Calculated properties

crystal; space group; case; method; volume [Å³ per atom]
BiAs7S12; Pm; (010) plane strained biaxially by +1.6%; rVV10; 23.8
WIrO4; I41md; ε_[100] = -0.8%, uniaxial; CHGNet 0.3.0 (machine-learned potential); 11.5